amorphous form of InGaZnO4, O atom (neighbours Ga at 1.85 Å (which has 4 O), Zn at 2.05 Å (4 O), In at 2.20 Å (5 O), Zn at 2.26 Å (4 O); 2.93 Å from the defect) at an O vacancy holding one H (charge +1; as H on metal; the missing O was bonded to 2 Ga and 1 Zn; nearest metals Ga at 1.9 Å, Zn at 2.4 Å, Ga at 2.9 Å, Ga at 3.0 Å and In at 3.5 Å)
functional: HSE06 on r²SCAN geometries
remark: such values missed their lab check; a learned potential made the glass
quadrupole coupling C_Q of ¹⁷O: -1.71 MHz
field-gradient asymmetry η: 0.19